According to r2SCAN meta-GGA, Ca substituting for La in LaCuO3 [Ama2] (1 in 8) has an a-axis lattice constant of 5.392 Å, a b-axis length of 12.74 Å, a unit cell dimension c of 4.014 Å, a ⟨d⟩ from the doped site to its 8 NNs of 2.475 Å and a change in average atomic volume of -0.840 %.

At the DFT (PBEsol) level, a (110)-oriented surface of Ta4MoCr [No. 123] (film 8.9 angstroms in thickness) shows a workfunction of 4.69 eV.

According to HSEsol, the (001) surface of GdNbO4 [I41/a] (5.5 Å film) has a largest on-site spin moment of 6.910 Bohr magnetons.

According to HSE06 hybrid DFT, Sr3PSb [No. 59] has a V/N of 34.4 A^3/atom.